Simulation summary

crystal, space group, system, theory, remark, "H2O dissociation barrier from the adsorbed state, with energies and relaxed structures from a machine-learned interatomic potential [eV]", transition-state energy ETS for dissociative adsorption of H2O (ML force field for both relaxation and energies) [eV]
rock-salt TiN, Fm-3m, (100) surface, "PET-MAD, on structures that it relaxed and DFT didn't", "on (100), O next to Ti, H to N and Ti", 0.56, -0.03
ScFe2SiC, Cmcm, (102) face, "PET-MAD, on structures that it relaxed and DFT didn't", "on (102), O next to Sc, H to Fe and Sc", 0.73, -0.17